First-principles data

A surface Ga atom (bonded to 3 O, and to N of the adsorbate; 0.2 Å below the adsorbate-free surface's top heavy atom; one of 3 alike) beside intact adsorbed Hf(NMe2)4 on bare β-Ga2O3(010) (coverage 0.73 per nm²) was studied in PBEsol ΔSCF on r2SCAN+rVV10 geometries (remark: its lab check passed, but had no case like this; the surface is metastable, as it has a lower form; partly dissociated, with a bond stretched by over 18%; its calibration, in a metal, may not carry over; a bond of the surface opens), where its Ga 2p3/2 binding energy (referenced to the vacuum level of the adsorbate-free surface, calibrated to one measured line) equals 1122.75 eV.